* substitutional F on the O site in amorphous In-Zn-O (In:Zn = 1:1), for E_F at the conduction band minimum and ½F2 and ½O2 reservoirs, at the oxygen site formerly bound to zinc at 1.87 and 1.95 Å and indium at 2.03 Å: HSE06 (relaxed in HSE06) (remark: a learned potential made the glass; not checked against measurements; one site in one model) formation energy (charge +1) -1.29 eV, formation energy (charge -1) -0.44 eV
* reaction cyclo[CH2CHCHCHCHCH]* → C6H6* + H* on Ru/Si-terminated CsCl-type RuSi(110): optB88-vdW//rev-vdW-DF2 (remark: not checked against measurements) reaction energy (each species adsorbed separately) -0.03 eV
* gaseous BCl2(NHMe), name: dichloro(methylamino)borane: ωB97M-V//ωB97X-D3(BJ) (remark: not checked against measurements) adiabatic ionization energy 9.68 eV
* ordered GeSe0.75S0.25 in P-1, chlorine in an interstitial position (Cl_i), ordered alloy: DD-RSH-CAM (remark: a lower state may be missing; this method missed its lab check) highest stable charge 1 e, lowest stable charge -1 e
* gaseous BF3(py)⁺, doublet, in loosely held pieces, cation of: trifluoro(pyridine)boron: ωB97X-D3(BJ) Hirshfeld charge on the B atom 0.44 e, least positive Hirshfeld charge on one F atom -0.14 e, most positive Hirshfeld charge on one F atom -0.11 e, Hirshfeld spin population on the B atom 0.00, lowest Hirshfeld spin population on one F atom 0.00, highest Hirshfeld spin population on one F atom 0.01
* the reaction Si(CH3)3* → Si(CH3)2* + CH3* on Mo(110): RPBE//rev-vdW-DF2 activation barrier from the adsorbed reactant 0.61 eV
* amorphous Al2O3 with 7.2 OH per nm², MoF6 adsorbed on a full inhibitor layer of (dimethylamino)trimethylsilane (bound by SiMe3(NMe2) + H* → SiC3H9* + C2H7N; 2.7 per nm²), 1.11 nm² cell: transition-state theory on r2SCAN+rVV10 (remark: not checked against measurements; one patch of a glass that a learned potential made; the slab has a lower form; with estimated vibrations) Arrhenius activation energy of molecular desorption (400 °C) 0.39 eV, log10 of the prefactor of molecular desorption in s⁻¹ (400 °C) 15.3, log10 of the rate constant of molecular desorption in s⁻¹ (250 °C) 11.5, log10 of the rate constant of molecular desorption in s⁻¹ (400 °C) 12.4, log10 of the rate constant of molecular desorption in s⁻¹ (550 °C) 12.9
* ZrO2:Gd (Pca2₁, 6.25% cation-site substitution, 1.56% of O sites vacant for charge balance), ε = -1% (biaxial), (001) film, Zr30Gd2O63 SQS supercell, uniform P reversal, oxygen moving across the cation planes via a Pbcm structure: HSE06 on r2SCAN+rVV10 geometries (remark: not checked against measurements) switching barrier 175.0 meV per formula unit